According to harmonic transition-state theory on optB88-vdW//rev-vdW-DF2, CHCHCHCHC* dissociation into CHCHC* and C2H2* on Mo(321) (remark: the same calculation in rev-vdW-DF2 missed its lab check on barriers) has a log10 of the forward rate constant in s⁻¹ (200 °C) of 5.3, a log10 of the forward rate constant in s⁻¹ (300 °C) of 6.7, a log10 of the forward rate constant in s⁻¹ (400 °C) of 7.6 and a log10 of the backward rate constant in s⁻¹ (300 °C, per site at unit coverages) of 0.7.
According to harmonic transition-state theory on optB88-vdW//rev-vdW-DF2, ring cleavage of surface-bound cyclo[CCHCHCHCH] to give the open-chain species CHCHCHCCH* on Ru(10-11) (remark: the same calculation in rev-vdW-DF2 missed its lab check on barriers) has a log10 of the forward rate constant in s⁻¹ (200 °C) of 8.1, a log10 of the forward rate constant in s⁻¹ (300 °C) of 9.0, a log10 of the forward rate constant in s⁻¹ (400 °C) of 9.6 and a log10 of the backward rate constant in s⁻¹ (300 °C) of 4.8.
According to harmonic transition-state theory on RPBE//rev-vdW-DF2, PF2O(a) → PF2(a) + O(a) on the Ir(111) facet has a log10 of the forward rate constant in s⁻¹ (200 °C) of -7.5, a log10 of the forward rate constant in s⁻¹ (300 °C) of -3.9, a log10 of the forward rate constant in s⁻¹ (400 °C) of -1.4 and a log10 of the backward rate constant in s⁻¹ (300 °C, per site at unit coverages) of 0.8.
At the harmonic transition-state theory on rev-vdW-DF2 level, CHCHCCH* dissociation into CHCHC* and CH* on Rh(111) (remark: this method missed its lab check on barriers) shows a log10 of the forward rate constant in s⁻¹ (200 °C) of 0.6, a log10 of the forward rate constant in s⁻¹ (300 °C) of 2.8, a log10 of the forward rate constant in s⁻¹ (400 °C) of 4.4 and a log10 of the backward rate constant in s⁻¹ (300 °C, per site at unit coverages) of 1.3.